* KCuTe in No. 194, temperature: 300: Boltzmann equation in r²SCAN+rVV10 orientation-averaged phonon thermal conductivity at 300 K from r²SCAN Boltzmann transport calculations 3.07 W/mK, smallest eigenvalue of the κL tensor at 300 K (r2SCAN-BTE) 1.27 W/mK, κL,max/κL,min at 300 K (r2SCAN, BTE) 3.12, mean relative phonon linewidth at 300 K (BTE, r2SCAN) 2.10 %, fractional contribution of intermode tunnelling to κph at T = 300 K from the phonon Boltzmann equation in r2SCAN 2.00 %